Calculated properties

When Rb3NaW2O8 [P-3m1] is calculated with r2SCAN, the in-plane electron effective mass m*_ab is 0.59 m₀ and the electron effective mass along c is 0.77 m₀.

When C10H14Cl4CoN4 [C2/c, #15] is calculated with r2SCAN+rVV10, the Bader volume averaged over Co sites is 12.7 Å^3, the Bader volume averaged over C sites is 10.1 Å^3, the Bader volume averaged over N sites is 14.8 Å^3, the Bader volume averaged over H sites is 4.8 Å^3 and the Bader volume averaged over Cl sites is 33.3 Å^3.

When NaTl2CrF6 [Fm-3m] is calculated with r2SCAN+U, the energy above hull (E_hull) is 0.0 meV atom⁻¹, the ρ_calc is 6.66 g/cm^3 and the SOC-corrected formation energy is -2.642 eV atom⁻¹.

When In3 La4 Sc1 [I4/mmm, #139] is calculated with r2SCAN, the occupation n_5d per La atom is 2.3, the occupied La 5d band centre relative to E_F is -1.40 eV, the occupation n_4f per La atom is 0.1, the occupied La 4f band centre relative to E_F is -0.80 eV, the occupation n_3d per Sc atom is 1.6 and the occupied Sc 3d band centre relative to E_F is -0.65 eV.

We ran r2SCAN + spin-orbit coupling on G-phase Zr6Co7Al16 and found that its Zr orbital magnetic moment (spin quantization axis along a) is -0.007 μ_B.

When Au1 Mg2 Zn1 [Fm-3m, #225] is calculated with r2SCAN, the absorption cross section per particle volume (C_abs/V) for a small sphere immersed in water, 400 to 700 nm is 5.7 μm²/μm³ and the absorption cross section per particle volume (C_abs/V) for a small sphere immersed in water, 700 to 1350 nm is 1.8 μm²/μm³.

We ran r2SCAN on Mg1 N1 Sc3 [C2/m, #12] and found that its bulk modulus B is 74 GPa.

When Cu1 In1 Pr1 [P-62m, #189] is calculated with r2SCAN, the imaginary dielectric function ε_2 (interband only) at 0.5 eV is 51, the imaginary dielectric function ε_2 (interband only) at 0.75 eV is 34, the imaginary dielectric function ε_2 (interband only) at 1 eV is 37, the imaginary dielectric function ε_2 (interband only) at 1.25 eV is 32, the imaginary dielectric function ε_2 (interband only) at 1.5 eV is 25 and the imaginary dielectric function ε_2 (interband only) at 2 eV is 22.

We ran r2SCAN on BaInAmO4 [P21/c] and found that its m(Am) is 5.29 μ_B.

When C8 Cs4 N8 S8 U1 [P4/n, #85] is calculated with r2SCAN+rVV10, the C16 is -1.0 GPa.

When Ca1 Cd2 In1 [Cmcm, #63] is calculated with r2SCAN, the Ca 3d PDOS at E_F (states/eV/Ca atom) is 0.36, the Cd 4d PDOS at E_F (states/eV/Cd atom) is 0.008, the In 5s PDOS at E_F (states/eV/In atom) is 0.025 and the In 5p PDOS at E_F (states/eV/In atom) is 0.52.

We ran r2SCAN+rVV10 on Ba1 Bi2 Cu1 Pt1 [P21/m, #11] and found that its Ba 5d PDOS at E_F (states/eV/Ba atom) is 0.29, its Pt 5d PDOS at E_F (states/eV/Pt atom) is 0.30, its Cu 3d PDOS at E_F (states/eV/Cu atom) is 0.12, its Bi 6s PDOS at E_F (states/eV/Bi atom) is 0.027 and its Bi 6p PDOS at E_F (states/eV/Bi atom) is 0.45.